First-principles data

According to PBE+D3(BJ), lanthanum copper oxyselenide (P4/nmm) has a calculated direct gap E_g,dir of 1.658 eV. Experiment gives LaCuOSe (P4/nmm) a band gap of 2.8 eV (ZrCuSiAs type).